Computed values

According to r2SCAN+rVV10, TaF5 on p(2×2)-O/Ir(111), 0.25 ML O in fcc hollows (coverage 0.98 × 10¹⁴ cm⁻², molecular state) (remark: a bond of the surface opens) has a deformation energy of the surface of 1.86 eV, a deformation energy of the adsorbate of 2.42 eV, an interaction energy of the deformed adsorbate and surface of -5.81 eV, a nonlocal dispersion term of the adsorption energy of -0.45 eV, a zero-point energy change on adsorption of 0.02 eV and a highest harmonic wavenumber of the adsorbate of 803 cm-1. At the rev-vdW-DF2 level, the band of the Si-C stretch of CH3 bonded to Si (mixed with the wag of SiH2 bonded to C and Si; one mode per cell) at the reacting site after the step SiH3CH3(g) → SiH2CH3* + H* (at the two atoms of one dimer (bare Si and bare Si)) on clean Si(001)-2×1 (2.4 nm² cell) (remark: the product may have lower forms) shows a harmonic wavenumber of 688 cm-1. At the r2SCAN meta-GGA level, substitutional nitrogen on the oxygen site with additional hydrogen in the vicinity of the amorphous Al2O3/bixbyite In2O3(001) interface (located in bixbyite-type In2O3 at a distance of 0.1 Å from interface 1) (remark: one site in one model; one charge is only metastable; the passivant doesn't stay bonded at the defect; the same calculation in HSE06 missed its lab check) shows a transition level above valence band of bixbyite In2O3 (+1/0) of -0.02 eV. According to transition-state theory on ωB97M-V//r2SCAN+rVV10, 2,2,6,6-tetramethyl-3,5-heptanedione (enol) adsorbed on methylated amorphous SiO2 with 2.8 Si-CH3/nm² and 1.4 OH/nm² (model of SiOCH) (A = 1.45 nm², P = 10 Pa) (remark: not checked against measurements; one patch of a glass that a learned potential made; the slab may have a lower form) has a log10 of the equilibrium fractional coverage by the intact molecule, ignoring reactions (250 °C) of -4.6.